orthorhombic WRu₂Pt (space group Amm2, No. 38) | DFT-HSE06 (remark: doubtful: it includes the strain energy of another functional's geometry) | formation energy: -0.11 eV per atom